| Crystal | Symmetry | Functional | Result |
|---|---|---|---|
| ThS | Fm-3m | r²SCAN | absorption cross section per unit volume of a small sphere in water from 400 to 700 nm 45 μm²/μm³; absorption cross section per unit volume of a small sphere in water from 700 to 1350 nm 2.7 μm²/μm³ |
| Zn5Y | P6/mmm, hexagonal | r²SCAN | partial DOS of Y 4d states at E_F per eV and Y atom 1.16; partial DOS of Zn 3d states at E_F per eV and Zn atom 0.009 |